crystal  functional  remark  result
GaP0.3125Sb0.6875/Si0.09375Ge0.78125Sn0.125 on In0.35Ga0.65As(110)  HSE06+SOC  this method failed a lab check: barrier for electrons  electron barrier from the first layer into the second -0.410 eV
cubic SrO(100)/cubic CaO(100) interface, fit 2  r2SCAN+rVV10  -  work of separation 0.377 J/m²; shortest distance across 2.73 Å; interface dipole -0.193 eV